With PW91, we obtain for N replacing O (next to 2 Nb) in ZrNbO<sub>4</sub> (P-4m2, no. 115) (site fraction 1/16) (remark: doubtful: it includes the strain energy of another functional's geometry) a substitution energy of 1.84 eV.
With r2SCAN, we obtain for a neutral Sr monovacancy (9-fold site) in STO (P6<sub>3</sub>/mmc, no. 194) (30-atom supercell) a largest spin moment on one atom of 0.303 μB.
With HSE06@PBE, we obtain for Ga<sub>3</sub>P<sub>2</sub>As (Imm2, no. 44) a calculated band gap of 2.12 eV.
With LDA, we obtain for a neutral Si monovacancy (site 2 of 2) in ordered Ge<sub>0.5</sub>Si<sub>2.5</sub>N<sub>4</sub> (I-4, no. 82) (28 atoms per supercell, pure elements as reference) (remark: doubtful: it includes the strain energy of another functional's geometry) a formation energy of 11.09 eV.
Calculations on Sc<sub>2</sub>PBrCl<sub>2</sub> (P4/mmm, no. 123) with LDA (remark: doubtful) yield a density of states within about 0.4 eV of the Fermi level of 0.344 states/eV per atom.
Calculations on CaAg (Cmcm, no. 63) with r2SCAN+rVV10 yield a density of states within about 0.2 eV of the Fermi level of 0.552 states/eV per atom and a mean Fermi velocity of 5.714 10⁵ m/s.
Calculations on a neutral Mg-on-Ge antisite in Mg2GeSiO6 (R3) (40-atom cell) with revPBE (remark: doubtful: a missing or small moment may come from starting with too little spin, or none) yield a net spin moment of the cell of 0.000 μB and a largest spin moment on one atom of 0.000 μB.
With PBE+D3(BJ), we obtain for Se replacing Te (3-fold site) in pilsenite (Bi<sub>4</sub>Te<sub>3</sub>) (R-3m, no. 166) (site fraction 1/12) a lattice constant a of 4.430 Å, a lattice constant c of 41.41 Å, a mean distance from the doped site to its 3 nearest neighbours of 2.920 Å and a change in volume per atom of -0.886 %.